Calculated properties

Within rev-vdW-DF2, the band of the bend of OH bonded to Hf and Si (mixed with the Si-O stretch of OH bonded to Si; bend of OH bonded to Si; the higher in wavenumber of 2 such; 2 modes per cell) at the reacting site before the step Hf-O-H* + GaMe3 → Hf-O-GaMe2* + CH4 (earlier: HfCl4 binds at O-H and loses Cl as HCl, then H2O replaces the grafted group's Cl with OH, releasing HCl (three times)) on Q³ α-cristobalite SiO2(101) surface (4.9 SiOH nm⁻²) (simulation cell of 1.6 nm²) (remark: not checked against measurements) is found to have an IR band intensity per simulation cell (electric field along the surface normal) of 16 km/mol.